Calculated properties

r2SCAN run on Y2PtSi3 in P6/mmm finished: largest phonon frequency in the Brillouin zone = 493 cm-1, first moment of the normalized phonon density of states = 217 cm-1, θ_D (from mean phonon frequency) = 416 K, widest phononic band gap = 45 cm-1, E_ZPE = 40.4 meV/atom, heat capacity per unit mass at constant volume and 298 K = 0.293 kJ/(kg K)